Computed values

the reaction SiH2Cl2* → SiHCl2* + H* on Si-terminated tetragonal WSi2(112) precovered with 4.8 CH3 per nm², 1.24 nm² cell | rev-vdW-DF2 (remark: the surface itself rearranges; the saddle is mainly another motion than the bond's breaking) | Si-H distance in the transition state (breaking bond) 1.52 Å | magnitude of the transition state's imaginary frequency (rigid slab) 47 cm-1 | net Bader charge on the adsorbate in the transition state -0.11 e | zero-point correction to the forward barrier -0.03 eV
near-interfacial C_i defect in the Al<sub>2</sub>O<sub>3</sub>-on-4H-SiC(0001) structure, 1.1 Å into amorphous Al<sub>2</sub>O<sub>3</sub> from interface 1 (Si face, (0001), of 4H-SiC), bonded to 1 Al + 2 O at charge +2 and to 3 Al + 1 O at charge -2 | HSE06 (remark: one site in one model; its depth differs with its charge) | net spin moment (charge state -1) 1 μB | length of the C atom's shortest bond, to O (charge state -1) 1.407 Å | intrinsic atomic orbital (IAO) charge of the C atom (charge state -1) -0.54 e | largest Hirshfeld spin of one atom, on C (charge state -1) 0.58 μB